We ran DFT (r2SCAN) on As1 In2 Sb1 [P-4m2, No. 115] (remark: without LO-TO splitting) and found that its ω_max(Γ) is 202 cm-1.